Crystal & Symmetry & Theory & Mean Cu–neighbor distance (11 nearest neighbors) [Å] & Mean Ru–neighbor distance (11 nearest neighbors) [Å] \\
\hline
Ag$_{4}$Co$_{4}$Cu$_{3}$Ru & Cm & r²SCAN & 2.638 & 2.679 \\